Simulation summary

| formula | space group | case | functional | remark | total-energy difference E − E(ordered Pmn21) [meV per atom] |
|---|---|---|---|---|---|
| Cu3PS4 | Pc | - | WC | doubtful: it includes the strain energy of another functional's geometry | 133.6 |
| Zn3WN4 | No. 6 | - | PBEsol | - | 177.2 |
| ordered SnS0.5Se0.5 | No. 11 | - | WC | doubtful: it includes the strain energy of another functional's geometry | -0.019 |
| ordered In0.5Ga0.5As | No. 39 | - | PBE | doubtful: it includes the strain energy of another functional's geometry | -2.348 |
| In2TeS | P2/m | - | PET-MAD-S 1.6 (machine-learned potential) | doubtful: it relaxed to a cell whose proportions differ from the given one's by over 8% | 8.151 |
| ordered In0.5Ga0.5P | No. 43 | - | PBE | - | -7.022 |
| ordered WS0.5Se1.5 | No. 11 | - | GFN1-xTB (tight binding) | - | 5.985 |
| MgZnO2 | Cm | Cm order with 54% unlike pairs | MACE-MPA-0+D3(BJ) (machine-learned potential) | - | -0.132 |
| ordered Sn0.5Si0.5O2 | No. 65 | Pm order with 67% unlike pairs | rigid-ion Morse (force field) | - | -8.444 |
| Al3P2As | No. 44 | - | PBEsol | doubtful: it includes the strain energy of another functional's geometry | -0.884 |
| ordered WSe1.5Te0.5 | No. 11 | - | HSEsol | doubtful: it includes the strain energy of another functional's geometry | -0.230 |
| ordered Mg0.25Zn0.75O | No. 26 | Pmc21 order with 33% unlike pairs | PBEsol | doubtful: it includes the strain energy of another functional's geometry | -1.014 |